First-principles data

[r2SCAN] Sc1 Y1 (C2/m): V/N = 29 A^3/atom
[r²SCAN+rVV10 shifted to the HSE06 gap] C11H11BrO2S (Cc): principal index of refraction at λ = 589 nm with vibration direction 31° from c = 1.80, refractive index for 589 nm light polarised parallel to the b-axis = 1.83, index of refraction at 48° to the a-axis for a wavelength of 589 nm = 1.89